According to DFT-LDA, CaYCo2Ga (Imm2, #44) has a mean density of states in a window of roughly ±0.2 eV centred on EF of 0.814 states/eV per atom.